DFT results

Crystal	Space group	Case	Functional	Remark	Result
FeCoSi	P6̄2m	neutral Fe_{Co} center, 27-site supercell	r²SCAN+rVV10	-	average DOS within approximately ±0.4 eV of the Fermi level 0.497 states/eV per atom; spin polarization P close to the Fermi level -57.89 %; net spin magnetic moment per cell 28.93 μB; maximum local spin moment 2.675 μB
ordered Nb₂Te₂.₅S₀.₅	Cm	-	SCAN+rVV10	doubtful: it includes the strain energy of another functional's geometry	excess enthalpy over a mechanical mixture of C2/m Nb₂Te₃ and C2/m Nb₂S₃ 35.09 meV atom⁻¹
Cd₅HgO₆	C2/m	Au_{Cd} center (site 2 of 3), 1-in-15 replacement	PBEsol	-	substitutional energy 2.72 eV
Ir₄Pt₄Cu₃Ni₃	P1	-	r²SCAN	-	density ρ 17.09 g cm⁻³; mean nearest-neighbour distance 2.572 angstrom; cell parameter a 5.407 angstrom; lattice parameter b 5.824 angstrom; lattice parameter c 7.013 angstrom; average bond length from Cu to its 12 closest atoms 2.650 angstrom
Mn₄AuC₂As	P6̄m2	neutral V_{Mn} center (site 2 of 2), 32-site supercell	HISS	-	average DOS within approximately ±0.4 eV of the Fermi level 0.344 states/eV per atom; spin polarization P close to the Fermi level -6.13 %; net spin magnetic moment per cell 47.58 μB; maximum local spin moment 3.449 μB
FeNi₅	Pmmm	(110) facet, 4.0 Å thick	PBEsol	-	theoretical band gap E_g 0.00 eV
Ca₆SnO₈	Fm3̄m	H_{O} center (6-fold site), 1-in-16 replacement	LDA	-	theoretical largest E_g near the Fermi energy 3.224 eV; theoretical gap between the highest occupied and lowest unoccupied levels 0.000 eV
MgScPt	Pnma	(001) facet, 8.3 Å thick	PBEsol	-	γ_surf 1.34 J/m²
CdHfF6	-	(001) film, about 8 Å thick	HSE12s	-	theoretical band gap E_g 8.10 eV
ScPdAg	Cmcm	-	PBEsol	-	bulk modulus B 120 GPa
Hf2Ta3Si4	P21/c	(010) surface, 10.2 Å film	r²SCAN	doubtful: the average over energy may be far from the value at the Fermi level itself, and can even change the other way	average DOS within approximately ±0.2 eV of the Fermi level 0.440 states/eV per atom
RuNiCu	Imm2	(010) facet, 5.4 Å thick	PBEsol	-	work function Φ 5.08 eV
Ga₃Al₃P₄As₂	P4̄m2	neutral V_{Al} center (next to 4 P), 24-site supercell, all Δμ = 0 relative to the elemental phases	r²SCAN	-	formation energy E_f 5.37 eV
RuI₃ (ruthenium triiodide)	P6₃/mcm	neutral Iᵢ center, supercell size: 24 atoms, chemical potential limit: I-rich	r²SCAN+D3(BJ)	doubtful: the cells may differ in a second way, such as a distortion that only some of them made, so their differences needn't come from the stated change	formation energy E_f 1.06 eV
InAl₃N₂P₂	P3m1	(112̄0) facet, 7.0 Å thick	r²SCAN	-	electron affinity χ 3.94 eV
Rh4Pt5	-	(110) film, about 12 Å thick ({100} on the underlying cubic axes)	r²SCAN	-	average DOS within approximately ±0.2 eV of the Fermi level 1.783 states/eV per atom
Zr2MnRh	P4/mmm	(110) surface, 6.8 Å film	HSE06	doubtful: it includes the strain energy of another functional's geometry	γ_surf 1.39 J/m²
YAgS₂	P2/m	(100) facet, 13.0 Å thick	PBEsol	-	ionization potential (IP) 5.11 eV
Mo3InS3	P63/m	neutral In interstitial, 28-atom cell	EV93	doubtful	net spin magnetic moment per cell 0.005 μB; maximum local spin moment 0.000 μB
CdZn₄Se₄Te	Imm2	-	MACE-MPA-0+D3(BJ) (machine-learned potential)	-	E_f -0.59 eV per atom
LaPt₂SnP	P4/nmm	-	HISS	-	average DOS within approximately ±0.2 eV of the Fermi level 0.419 states/eV per atom
L12 trinickel silicide	-	Ir_{Ni} center, 1-in-24 replacement	r²SCAN	-	cell parameter a 3.483 angstrom; ⟨d⟩ from the doped site to its 12 NNs 2.511 angstrom; volumetric strain based on volume per atom 1.646 %
ZnGeN2	R3m	(11-20) surface, 6.4 Å film	LDA	-	ionization potential (IP) 5.87 eV
MoCuAl₄	P4/mmm	-	r²SCAN	-	average DOS within approximately ±0.2 eV of the Fermi level 0.446 states/eV per atom